When Sb substituting for Se (site 6 of 6) in Ga3AlSe3S (space group P3m1) (1 in 18) is calculated with r2SCAN+D3(BJ), the calculated maximum bandgap in the neighbourhood of the Fermi energy is 1.188 eV and the calculated electronic gap between occupied and empty levels is 0.000 eV.

When BaSr3Zr2S4Te4 (space group Amm2) is calculated with N12, the heat of formation is -1.5 eV per atom.